First-principles data

Calculations on the breakup of a free C(OH) molecule into atomic carbon and OH⁻ on electron capture with CCSD(T)//ωB97X-D3(BJ) (remark: not checked against measurements) yield a thermochemical threshold at 0 K of 3.66 eV.

Calculations on Ta in an interstitial position (Ta(i)) in alpha-SnO in P4/nmm with r2SCAN+rVV10 yield a QTAIM charge of the Ta atom with the defect in the +2 charge state of 2.27 e and a QTAIM charge of the Ta atom with the defect in the 0 charge state of 2.10 e.

Calculations on the H interstitial near the interfaces of a Hf0.5Zr0.5O2/SiO2/Si(001) gate stack (1.4 Å into the amorphous Hf0.5Zr0.5O2 from interface 3, the second interface of SiO2 with Hf0.5Zr0.5O2, bonded to 1 O at charge +1, bonded to 2 Hf + 1 Zr at charge -1, Fermi level at the VBM of Si, against H2 molecules) with hybrid DFT (HSE06) (remark: one site in one model; not checked against measurements) yield a formation energy for a defect charge of +1 of -0.33 eV.

With rev-vdW-DF2, we obtain for the ring-opening step cyclo[C(CH3)(NCH3)N(CH3)SiH]* -> SiHC(CH3)(NCH3)2* on the Ir(111) surface (remark: this method missed its lab check; a bond is so stretched that an adsorbate may be little more than its pieces; only an estimate, as no saddle converged; a reactant or product has no intact minimum; further bonds break past the saddle) an activation energy (Ea) relative to the adsorbed reactant state of 1.17 eV.

Calculations on monoclinic P21/c HfO2 doped with 3.12% Ce on the cation sites (stress-free, one quasi-random Hf31CeO64 cell) with r2SCAN+rVV10 yield a mean qB(Ce) of 2.41 e, a mean qB(Hf) of 2.72 e and a mean qB(O) of -1.36 e.

Calculations on the surface formed by adsorbing HCl on bare MgO(100) at an areal density of 8.5 nm⁻² (1.41 nm² cell) with HSE06//r2SCAN+rVV10 (remark: a rebuilt layer, which a real surface needn't reach) yield an E_VBM − E_vac for the upper half of the slab of -8.43 eV and a lowest empty level of the top half of the slab, measured from vacuum of -2.33 eV.

With PBEsol on HSE06 geometries, we obtain for an In vacancy (V(In)) in c-In2O3 (charge +2, spin 3/2, on the In site with 6 O at a mean 2.19 Å, about C2 symmetry, nucleus: O with 3 In at 2.17 to 2.27 Å, with the most spin, mean of 2 alike) (remark: a lower, rearranged state exists; the state is in doubt; the ground state is unsure; not a gapped ground state in this method) a ¹⁷O A_iso of -6.63 MHz, a ¹⁷O anisotropic hfi parameter (A∥ − a)/2 of -27.1 MHz, a ¹⁷O nuclear quadrupole coupling e²Qq/h of -7.11 MHz and a spin-up minus spin-down electron count in the atom's Voronoi cell of 0.573 electrons.

Calculations on one Y atom on a free-standing octahedral (1T) TiS2 monolayer missing one S atom from the upper face and a nearest S atom from the lower face (where it lands, in a periodic sheet of 46 atoms) with r2SCAN+rVV10 yield a work function of the atom-bearing side of 4.74 eV.

With ωB97M-V without VV10//ωB97X-D3(BJ), we obtain for gaseous ZrCl3(OEt) (name: trichloro(ethoxo)zirconium) a molecular dipole moment of 3.69 D.

With HSE06 on r2SCAN geometries, we obtain for an O atom (bonded to 4 In; 2.47 Å from the defect) at an O vacancy (charge +2; the missing O was bonded to 3 In and 1 Zn; nearest metals In at 2.5 Å, In at 2.5 Å, In at 2.6 Å, Zn at 2.7 Å and In at 3.3 Å) in amorphous 10:1:1 indium-gallium-zinc oxide (remark: such values missed their lab check; a learned potential made the glass) an oxygen-17 quadrupolar coupling C_Q of 2.91 MHz.

With DFT (r2SCAN), we obtain for Hf-site Bi (Bi(Hf)) in monoclinic HfO2 in P2_1/c a number of unpaired electrons in the +1 charge state of 0.0, a number of unpaired electrons in the 0 charge state of 1, a number of unpaired electrons in the -1 charge state of 0.0 and a local magnetic moment on the Bi atom in charge state 0, within its PAW sphere of 0.17 μ_B.

Calculations on O at a vacancy trap site in Ni in Fm-3m (ferromagnetic, O next to 4 Ni, including the vacancy's formation, O taken from O2 gas) with RPBE (remark: not checked against measurements) yield a solution energy E_sol excluding zero-point energy of 1.02 eV and an E_sol (with ZPE) of 1.02 eV.

With r2SCAN+rVV10 on r2SCAN geometries, we obtain for an Bi atom dissolved interstitially in amorphous Al2O3 (Fermi level at mid-gap) (remark: not checked against measurements; a learned potential made the glass) a ground-state charge state of 1 e.

With HSE06 on r2SCAN geometries, we obtain for an In atom (bonded to 5 O; 3.50 Å from the defect) at an O vacancy holding one H (charge -1; as H on metal; the missing O was bonded to 3 In and 1 Ga; nearest metals Ga at 2.3 Å, In at 2.3 Å, In at 2.4 Å, In at 2.5 Å and Zn at 3.1 Å) in amorphous 1:2:1 indium-gallium-zinc oxide (remark: such values missed their lab check, which had only other elements; a learned potential made the glass; it may ionize in a larger cell; metals trap two of the electrons, and in HSE06 such forms are almost never as stable as charge +1; includes a lasting rearrangement of the glass; the sign means little, as η is near 1) a ¹¹⁵In quadrupole coupling C_Q (eQV_zz/h) of 175 MHz.

Calculations on a Zn atom (bonded to 4 O; 1.66 Å from the defect) at an O vacancy (charge +2; the missing O was bonded to 1 In, 1 Ga and 1 Zn; nearest metals Zn at 1.7 Å, In at 2.3 Å, Ga at 2.3 Å, Ga at 3.3 Å and Zn at 3.5 Å) in a-InGaZnO4 (low density, 4.75 g/cc) with HSE06 on r2SCAN geometries (remark: such values missed their lab check; a learned potential made the glass) yield a ⁶⁷Zn NQCC (C_Q) of -25.9 MHz.

Calculations on interstitial oxygen in amorphous indium gallium oxide (In:Ga = 1:1) (at a site where it rests at charge 0 as a peroxide ion, with O bonded to In at 2.17 Å, In at 2.19 Å, and O bonded to Ga at 1.96 Å, Ga at 2.20 Å, In at 2.29 Å, Fermi level at the conduction band minimum, against ½O2) with HSE06 (relaxed in HSE06) (remark: a learned potential made the glass; not checked against measurements, and a related check on crystals missed; one site in one model) yield an energy of formation for charge state 0 of 1.07 eV, an energy of formation for charge state -1 of 0.60 eV and an energy of formation for charge state -2 of -0.95 eV.

With scalar-relativistic r2SCAN, we obtain for an isolated neutral B–Sb atom pair (lowest electronic state found) a HOMO level at 0.4 Å separation of -6.68 eV, a HOMO level at 0.45 Å separation of -7.54 eV, a HOMO level at 0.5 Å separation of -7.31 eV, a HOMO level at 0.6 Å separation of -7.40 eV, a HOMO level at 0.7 Å separation of -7.64 eV and a HOMO level at 0.8 Å separation of -7.86 eV.

With DFT (r2SCAN), we obtain for a Ga atom (bonded to 5 O; 3.13 Å from the defect) at interstitial H (charge -1; as a hydroxyl; nearest metals Zn at 2.4 Å, Zn at 2.5 Å, Zn at 2.8 Å, In at 2.9 Å and Ga at 2.9 Å) in amorphous 1:3:2 indium-gallium-zinc oxide (remark: not checked against measurements; a learned potential made the glass; metals trap two of the electrons, and in HSE06 such forms are almost never as stable as charge +1; without the cell's charged background, about 0.2 eV higher per unit of positive charge; with the core hole its sign may differ) an initial-state ΔBE(Ga 1s) vs. the Ga mean in the defect-free film of -0.05 eV and a defect-induced initial-state shift in the Ga 1s binding energy of the same atom of -0.03 eV.

Calculations on Ni2Ge in Pnma (r2SCAN structure, axes b < a < c) with LAK yield a ballistic conductance per unit area across the (001) plane of 0.555 ×10¹⁵ S/m², a ballistic conductance per unit area across the (100) plane of 0.635 ×10¹⁵ S/m², a ballistic conductance per unit area across the (010) plane of 0.599 ×10¹⁵ S/m², a ballistic conductance per unit area across the (110) plane of 0.630 ×10¹⁵ S/m², a ballistic conductance per unit area across the (101) plane of 0.629 ×10¹⁵ S/m² and a ballistic conductance per unit area across the (011) plane of 0.594 ×10¹⁵ S/m².

With r2SCAN + T-matrix and Boltzmann transport, we obtain for B-site Mo (Mo(B)) in c-BN (charge +1, 2 unpaired electrons, no free-carrier scattering) (remark: this method missed its lab check on dopants that give free carriers; the defect's scattering is probably a little low; leaves out scattering by the defect's spin or reorientation) a lattice heat conductivity for 1 × 10¹⁷ defects per cubic centimetre at 300 K of 809 W/m-K, a lattice component of the thermal conductivity at 300 K with 1 × 10¹⁸ defects per cm³ of 778 W/m-K, a κ_lat(300 K) at a defect concentration of 1×10¹⁹ cm⁻³ of 646 W/m-K, a κph (T = 300 K, N_def = 1 × 10²⁰ cm⁻³) of 312 W/m-K and a lattice thermal conductivity κL (300 K, 1e21 defects/cm³) of 79.2 W/m-K.

Calculations on aqueous Ge–Ge hydrolysis of the germanium model cluster Ge(GeH3)3–GeH3 (3 further explicit waters, in pure water, direct path with no adduct) with ωB97M-V/C-PCM//B3LYP-D4 (remark: this method missed its lab check; the change with temperature is unreliable; rough, as its top isn't a saddle; ωB97M-V's barriers for Ge and SiGe are far above those from measured etch rates) yield a lg(k/s⁻¹) per bond from Eyring theory in pure H2O at 80 °C of -20.5 and a lg(k/s⁻¹) per bond from Eyring theory in pure H2O at 160 °C of -15.6.

With r2SCAN+rVV10, we obtain for anatase TiO2 with 2 Y for Ti and 2 interstitial Li in 8 formula units (lowest arrangement found, stress-free, space group P-1, the ideal anatase cell's axes a ≤ b) (remark: this method missed its lab check; the anatase cell is partly reconstructed) a soft-mode frequency ωs in the a direction of 165 cm-1, a soft-mode frequency along the b axis of 181 cm-1, a c-axis soft-mode frequency of 137 cm-1, a fractional soft-mode contribution to ε_ion along a of 0.10, a fraction of the b-axis ionic permittivity due to the soft mode of 0.11 and a soft-mode fraction of the ionic dielectric tensor component ε_ion,cc of 0.12.

With rev-vdW-DF2//r2SCAN+rVV10, we obtain for tBuNH2 adsorbed on Si(100)-(2×1), with one H on each dimer atom (coverage 0.85 per nm², intact) (remark: not checked against measurements) an adsorbate binding energy Eb (more negative = stronger binding) of -0.30 eV.

Calculations on the gas-phase dissociation SiCl2(py) → SiCl(py) + Cl (py: pyridine) with PBE0-D3(BJ)//ωB97X-D3(BJ) (remark: not checked against measurements) yield a bond dissociation energy at 0 K of 3.98 eV.

With ωB97X-D3(BJ), we obtain for gaseous SnMeEt⁻ (doublet, anion of: ethyl(methyl)tin) a Sn–C distance (center to ligand) of 2.243 Å and a C-Sn-C bond angle of 92 deg.

With hybrid DFT (HSE06), we obtain for wurtzite AlN with a Sc cation site fraction of 25% and every dopant column along c fully occupied (stress-free, Al36Sc12N48 cell) (remark: the same calculation in r2SCAN+rVV10 missed its lab check) a k_t² of 15.7 %.

With HSE06 ΔSCF, we obtain for an O atom (bonded to 2 Si at 1.66 Å with an angle of 138°; 1.7 Å from the defect's centre; 0.1 Å into the Si from the Si/SiO2 interface at the channel's lower face) at a Si dangling bond (backed by two Si and one O) (charge 0; spin moment 1 μB; 0.4 Å into the Si from the Si/SiO2 interface at the channel's lower face) in a stack of HfO2 on Si(001) with a nitrided SiO2 interfacial layer (remark: atoms' shifts narrowly missed their lab check; one small model of the interface; the mean of any spin-split line) a XPS binding-energy shift of O 1s from the same atom's defect-free value of -0.07 eV.

With r2SCAN + Boltzmann transport with a constant mean free path, we obtain for Li2AgSn in F-43m (r2SCAN structure) (remark: this method missed its lab check) an ordinary low-field Hall coefficient RH at 295 K (negative for electrons) of 2.41 ×10⁻¹⁰ m³/C.

Calculations on In on S's site in free-standing monolayer 2H-MoS2 with rev-vdW-DF2 (remark: a lower bound, as the guest's own compounds aren't counted; not checked against measurements) yield an E_f(q = 0), Mo-rich, μ_In = μ(solid In) of 1.47 eV and an E_f(q = 0), S-rich, μ_In = μ(solid In) of 2.81 eV.

Calculations on CF3C2H4SH adsorbed on bare ruthenium(0001) (1.01 nm² cell) with RPBE//r2SCAN+rVV10 (remark: not checked against measurements) yield a molecular ΔE_ads (negative for binding) of -0.57 eV.

With ωB97M-V//ωB97X-D3(BJ), we obtain for the gas-phase ion-pair formation e⁻ + NEtMe → C2H5⁻ + NMe⁺ (rearranged) + e⁻ (parent molecule: ethylmethylaminyl radical) (remark: not checked against measurements) a thermochemical threshold at 0 K of 10.91 eV.

With RPBE//rev-vdW-DF2, we obtain for SiH2CH3 adspecies on the Si termination of Mo5Si3(110) (remark: the same calculation in rev-vdW-DF2 missed its lab check) a formation energy relative to CH4(g), SiH4(g) and H2(g) of -0.43 eV.